When Pd₅Au₃ [I4/mmm] is calculated with GGA-PBEsol (remark: doubtful), the density of states N(E) averaged over approximately E_F ± 0.4 eV is 0.877 states/eV per atom and the mixing energy relative to Au and Pd in the Fm-3m structure is -79.31 meV/atom.
We ran LAK on a neutral Nb vacancy (site 2 of 3) in TaNb5As6 [P-6m2] (36-atom cell) and found that its density of states N(E) averaged over approximately E_F ± 0.4 eV is 0.471 states/eV per atom.
We ran rev-vdW-DF2 on a neutral B interstitial in WC-type niobium(III) nitride (36-atom cell) (remark: doubtful) and found that its density of states N(E) averaged over approximately E_F ± 0.4 eV is 0.193 states/eV per atom.
When a neutral Ni vacancy (next to 4 Fe and 8 Ni) in FeNi6Sb [P4/mmm] (32-atom cell) is calculated with GGA-PBEsol, the density of states N(E) averaged over approximately E_F ± 0.4 eV is 0.830 states/eV per atom, the spin polarization around the Fermi energy is -35.12 %, the net magnetic moment of the simulation cell (spin only) is 20.16 Bohr magnetons and the max. atomic spin moment m_s is 2.921 Bohr magnetons.